DFT results

formula  case  functional  remark  min. Si-N bond distance [Å]  longest Si–N bond [Å]  Si–N(ads) bond length [Å]
bare β-Si3N4 (0001) surface  surface Si atom (bonded to 3 N, and to N of the adsorbate; 0.3 Å below the adsorbate-free surface's top heavy atom) beside reacted SiMe3(NHSiMe3) (split into C5H16NSi2 (on N and Si) and CH3 (on Si)), areal coverage of 0.67 per square nanometer  r²SCAN+rVV10  the surface is metastable, as it has a lower form; other products may be lower  1.63  1.79  1.86